Computed values

Calculations on Rb2HgCrF6 in Fm-3m with SevenNet-l3i5 (machine-learned potential) yield a Voigt–Reuss–Hill shear modulus of 9.36 GPa, a Hill-averaged Young's modulus of 25.83 GPa, a C11 of 73.54 GPa, a C12 of 16.92 GPa and a C44 of 3.46 GPa.
With MACE-MPA-0 (machine-learned potential), we obtain for orthorhombic Ge2N2O in #36 a Voigt–Reuss–Hill shear modulus of 50.52 GPa, a Hill-averaged Young's modulus of 125.6 GPa, a Poisson's ratio from the Hill-averaged bulk and shear moduli of 0.243, a polycrystalline longitudinal elastic wave velocity v_l of 5.787 km s⁻¹, a transverse sound velocity v_t of the polycrystalline aggregate of 3.373 km s⁻¹ and an elastic-constant Debye temperature T_D of 460.5 K.
Calculations on tetragonal Co2PtPd in #99 with SevenNet-l3i5 (machine-learned potential) yield a Voigt–Reuss–Hill shear modulus of 76.50 GPa, a Hill-averaged Young's modulus of 200.5 GPa, a C11 of 319.8 GPa, a C12 of 66.76 GPa, a C13 of 137.5 GPa and a C33 of 261.3 GPa.
Calculations on monoclinic ordered GaSe0.875S0.125 in #6 with PET-OMAD-S+D3(BJ) (machine-learned potential) yield a Voigt–Reuss–Hill shear modulus of 23.79 GPa, a Hill-averaged Young's modulus of 59.31 GPa and a Poisson's ratio from the Hill-averaged bulk and shear moduli of 0.247.
With PET-OMat-S (machine-learned potential), we obtain for trigonal FePtNi in #156 a Voigt–Reuss–Hill shear modulus of 83.63 GPa, a Hill-averaged Young's modulus of 219.4 GPa, a C11 of 332.3 GPa, a C12 of 143.2 GPa, a C13 of 112.5 GPa and a C33 of 346.6 GPa.
With MACE-MPA-0 (machine-learned potential), we obtain for monoclinic IrPd2NiGe4 in #6 a Voigt–Reuss–Hill shear modulus of 48.17 GPa and a Hill-averaged Young's modulus of 128.7 GPa.
Calculations on monoclinic CoAgAl5 in #8 with MACE-MPA-0 (machine-learned potential) yield a Voigt–Reuss–Hill shear modulus of 31.22 GPa, a Hill-averaged Young's modulus of 83.92 GPa, a Poisson's ratio from the Hill-averaged bulk and shear moduli of 0.344, a polycrystalline longitudinal elastic wave velocity v_l of 5.279 km s⁻¹, a transverse sound velocity v_t of the polycrystalline aggregate of 2.574 km s⁻¹ and an elastic-constant Debye temperature T_D of 347.6 K.
Calculations on rhombohedral AuAlSe2 in #160 with PET-OMat-S (machine-learned potential) yield a Voigt–Reuss–Hill shear modulus of 7.73 GPa, a Hill-averaged Young's modulus of 21.01 GPa, a C11 of 92.93 GPa, a C12 of 76.94 GPa, a C13 of 3.61 GPa and a C33 of 9.58 GPa.
With DFT (PBE), we obtain for MgCd3S2Te2 in P3m1 a Voigt–Reuss–Hill shear modulus of 14.90 GPa, a Hill-averaged Young's modulus of 39.96 GPa, a C11 of 62.17 GPa, a C12 of 32.63 GPa and a C13 of 29.09 GPa.
Calculations on K2TaNbS6 in P4/mmm with SevenNet-0 (machine-learned potential) yield a Voigt–Reuss–Hill shear modulus of 33.81 GPa, a Hill-averaged Young's modulus of 86.89 GPa and an energy per atom referenced to the Pmm2 structure of 94.39 meV per atom.
With SevenNet-l3i5 (machine-learned potential), we obtain for CuPt-ordered In0.5Ga0.5Sb a Voigt–Reuss–Hill shear modulus of 14.52 GPa, a Hill-averaged Young's modulus of 37.85 GPa, an energy per atom referenced to the P3m1 structure of 0.07 meV per atom, a Poisson's ratio from the Hill-averaged bulk and shear moduli of 0.303, an empirically predicted hardness H_V of 2.193 GPa and a polycrystalline longitudinal elastic wave velocity v_l of 3.106 km s⁻¹.
With PET-OMat-S (machine-learned potential), we obtain for cubic MnCd3O4 in #221 (remark: not the ground state) a Voigt–Reuss–Hill shear modulus of 45.88 GPa, a Hill-averaged Young's modulus of 122.9 GPa, a C11 of 183.9 GPa, a C12 of 99.84 GPa and a C44 of 48.65 GPa.
With MACE-MPA-0 (machine-learned potential), we obtain for CSi9 in R3m a Voigt–Reuss–Hill shear modulus of 45.03 GPa, a Hill-averaged Young's modulus of 115.4 GPa, a C11 of 149.5 GPa, a C12 of 54.63 GPa, a C13 of 50.55 GPa and a C33 of 183.2 GPa.
Calculations on tetragonal CuAl3 in #123 with EAM (force field) yield a Voigt–Reuss–Hill shear modulus of 61.05 GPa, a Hill-averaged Young's modulus of 161.3 GPa, an energy per atom referenced to the Cmmm structure of -41.77 meV per atom, a Poisson's ratio from the Hill-averaged bulk and shear moduli of 0.321, a polycrystalline longitudinal elastic wave velocity v_l of 7.367 km s⁻¹ and a transverse sound velocity v_t of the polycrystalline aggregate of 3.782 km s⁻¹.
With GFN1-xTB (tight binding), we obtain for trigonal ordered Si0.5Ge0.5 in #156 a Voigt–Reuss–Hill shear modulus of 37.80 GPa, a Hill-averaged Young's modulus of 97.47 GPa, a C11 of 134.6 GPa, a C12 of 54.49 GPa and a C13 of 40.83 GPa.
Experiment gives unstrained AlN (P63mc) a shear modulus of 137 GPa (ceramic, 298 K, hot-pressed), a Young's modulus of 345 GPa (298 K), a C11 of 410 GPa and a C12 of 149 GPa. Experiment gives unstrained AlN (wurtzite, P63mc) a C13 of 99 GPa (298 K). With DFT (PBEsol), we obtain for wurtzite AlN in #186 (at the lattice parameters of GaN) a Voigt–Reuss–Hill shear modulus of 115.7 GPa, a Hill-averaged Young's modulus of 273.9 GPa, a C11 of 319.3 GPa, a C12 of 80.11 GPa and a C13 of 48.60 GPa.